titanium vanadium silicide Ti3V2Si3 in P63/mcm, #193 by PBEsol => mean linear thermal expansion at 300 K in the full quasi-harmonic approximation by PBEsol 7.4 10⁻⁶/K, share of the positive part of the expansion at 300 K that modes with a negative Grüneisen parameter cancel, by PBEsol 0.00 %, lowest thermal expansion in any direction at 300 K by PBEsol 5.6 10⁻⁶/K, highest thermal expansion in any direction at 300 K by PBEsol 10.2 10⁻⁶/K